DFT results

Crystal & Space group & Case & Method & Mean atomic volume [Å^3/atom] \\
\hline
CoPtSe$_4$ & P2/m, #10 & [010] axis strained uniaxially by -1.5% & rVV10 & 20.1 \\